Calculations on AlMoO3 in P63/mmc with r²SCAN+U yield an incompressibility of 218 GPa.
With r²SCAN+rVV10, we obtain for InAlTe2IBr in P3m1 a formation energy from the elements of -0.67 eV per atom.
With r2SCAN, we obtain for HfOSe in P213 an ε∞ (r2SCAN) of 7.59.
With r²SCAN, of the electrons alone, at long wavelengths, we obtain for stibioclaudetite (SbAsO3) in P21/c a linear birefringence of 0.135 and a refractive index (RI) of 2.055.